Computed values

Formula  Symmetry  Method  Result
intermetallic Pd₂CuAl₃  No. 164  r2SCAN  formation energy -0.69 eV per atom
intermetallic NiRh₆Ir₂  No. 2  r2SCAN  elastic constant (C44) 101 GPa; elastic constant (C55) 96.5 GPa; elastic constant (C66) 152 GPa; elastic constant (C14) 0.7 GPa; elastic constant (C15) 10.5 GPa; elastic constant (C16) -0.5 GPa
intermetallic Co₂Pd₉Pt  No. 123  r2SCAN  mean Bader charge (Co) 0.61 e; mean Bader charge (Pd) -0.11 e; mean Bader charge (Pt) -0.25 e
Na2ScPuS4  P2/m  r2SCAN shifted to the HSE06 gap  computed onset above band gap 0.09 eV; onset of direct absorption at 10 per μm 2.90 eV; direct absorption at 589 nm 0.00 per μm; efficiency of an ideal solar cell 0.5 μm thick by direct absorption 15.8 %